Calculated properties

Within PBEsol ΔSCF on r²SCAN+rVV10 geometries, an O atom (bonded to C and In; accepting 2 H bonds from O) of intact adsorbed InMe2(OiPr) on low-cristobalite SiO2 (101) facet terminated by single silanols at 4.9/nm² (coverage 0.61 per nm²) (remark: its lab check passed, but had no case like this; at best metastable, as a reacted form is lower) is found to have a core-level O 1s binding energy (from the vacuum level of the adsorbate-free surface, calibrated to one measured line) of 536.73 eV and a core-level O 1s binding-energy shift (relative to the substrate's own line) of -1.21 eV.